DFT-r2SCAN predicts that Cu2ZnSnSeS3 [P1] has a theoretical bandgap of 0.4 eV. DFT-HSE06 predicts that ordered CdTe0.75Se0.25 [#121] has a theoretical bandgap of 1.5 eV. an optimally tuned hybrid with spin-orbit coupling predicts that cubic zinc telluride has a theoretical bandgap of 2.3 eV. In experiments on it, the band gap is 2.3 eV (bulk). DFT-HSE06 gives Y7Al24CrO48 [C2] a theoretical bandgap of 4.6 eV.